- β-Ga2O3 (C2/m, no. 12), sulfur on the oxygen site neighboring an oxygen vacancy, lowest-energy configuration for each charge state: HSE06 (remark: the pair may not be bound; not checked against measurements) lowest principal value of the defect elastic dipole, q = +4, Fermi energy at the valence-band maximum (expansion positive) 7.6 eV, intermediate principal value of the elastic dipole tensor (positive = expansive) for charge state +4, Fermi level at the VBM 18.7 eV, maximum eigenvalue of the elastic dipole tensor Pij for q = +4 and EF = E_VBM (positive = expansive) 32.3 eV
- HfO2 (Pca21, no. 29), nitrogen on the oxygen site neighboring nitrogen on the oxygen site, lowest-energy configuration for each charge state: DD-r²SCAN (remark: the supercell may bias an open shell's anisotropy; not checked against measurements) lowest principal value of the defect elastic dipole, q = +3, Fermi energy at the valence-band maximum (expansion positive) 10.7 eV, intermediate principal value of the elastic dipole tensor (positive = expansive) for charge state +3, Fermi level at the VBM 14.0 eV, maximum eigenvalue of the elastic dipole tensor Pij for q = +3 and EF = E_VBM (positive = expansive) 23.7 eV